{"formula": "Sr2Pt4Si3", "sg": "I-4m2", "xc": "PET-OMat-S (machine-learned potential)", "lowest optical phonon frequency at Γ (imaginary shown as negative) [cm^-1]": 56.74}
{"formula": "Rh2I5Br", "sg": "#8", "xc": "rev-vdW-DF2", "lowest optical phonon frequency at Γ (imaginary shown as negative) [cm^-1]": 52.17}
{"formula": "K2AlH5", "sg": "P4/mmm", "xc": "PET-OMat-S (machine-learned potential)", "lowest optical phonon frequency at Γ (imaginary shown as negative) [cm^-1]": 93.13}
{"formula": "PbSrAsBr", "sg": "#160", "xc": "rev-vdW-DF2", "lowest optical phonon frequency at Γ (imaginary shown as negative) [cm^-1]": 61.80, "energy at which optical absorption first reaches 10 per micrometre [eV]": 1.931, "reflectance at 589 nm [%]": 32.94, "index of refraction n for 589 nm light": 3.583, "k (589 nm)": 0.608, "index of refraction n for 193 nm light": 1.056}
{"formula": "BiTeF", "sg": "#156", "xc": "SevenNet-l3i5+D3(BJ) (machine-learned potential)", "lowest optical phonon frequency at Γ (imaginary shown as negative) [cm^-1]": 101.3}
{"formula": "InGa4AlSb6", "sg": "#25", "xc": "PET-MAD-S 1.6 (machine-learned potential)", "lowest optical phonon frequency at Γ (imaginary shown as negative) [cm^-1]": 36.08}
{"formula": "HfZr2Pd4As4", "sg": "#6", "xc": "PET-MAD-S 1.6 (machine-learned potential)", "lowest optical phonon frequency at Γ (imaginary shown as negative) [cm^-1]": 64.84}
{"formula": "Pd4Mn5", "sg": "Immm", "xc": "DFT-PBEsol", "remark": "not the ground state", "lowest optical phonon frequency at Γ (imaginary shown as negative) [cm^-1]": 62.75}
{"formula": "HgInPTe", "sg": "R3m", "xc": "DFT-PBEsol", "lowest optical phonon frequency at Γ (imaginary shown as negative) [cm^-1]": 27.60}
{"formula": "Pt2Al3", "sg": "#164", "case": "uniaxial strain ∥ [0001]: +2.4%, transverse dimensions constant", "xc": "DFT-r2SCAN", "lowest optical phonon frequency at Γ (imaginary shown as negative) [cm^-1]": 106.3}
{"formula": "MgLu2S3", "sg": "#164", "xc": "DFT-r2SCAN", "lowest optical phonon frequency at Γ (imaginary shown as negative) [cm^-1]": 93.86}
{"formula": "FeCu3Ni3", "sg": "#160", "xc": "PET-OMat-S (machine-learned potential)", "lowest optical phonon frequency at Γ (imaginary shown as negative) [cm^-1]": 54.10}
{"formula": "C5H3At2N", "sg": "Fmm2", "xc": "BEEF-vdW", "lowest optical phonon frequency at Γ (imaginary shown as negative) [cm^-1]": 16.50}
{"formula": "V3NbMn4", "sg": "#47", "xc": "MACE-MPA-0 (machine-learned potential)", "lowest optical phonon frequency at Γ (imaginary shown as negative) [cm^-1]": 116.0}
{"formula": "LiNbRhIn", "sg": "F-43m", "xc": "MACE-MPA-0 (machine-learned potential)", "lowest optical phonon frequency at Γ (imaginary shown as negative) [cm^-1]": 182.1}
{"formula": "Ti2PtAl3", "sg": "#166", "xc": "MACE-MPA-0 (machine-learned potential)", "lowest optical phonon frequency at Γ (imaginary shown as negative) [cm^-1]": 71.97}